Calculations on titanium niobium nickel silicide (TiNbNi₂Si₄) (space group P2/m, monoclinic) with DFT-PBE yield an average Nb-site bond length (10 nearest neighbors) of 2.696 Å. Calculations on MoNb₂GeSi₅ (space group Cm, monoclinic) with DFT-PBEsol yield an average Nb-site bond length (10 nearest neighbors) of 2.684 Å.